Formula  Symmetry  Theory  Total (electronic + ionic) dielectric constant
GaAl4N5  I-4  GGA-PBEsol  9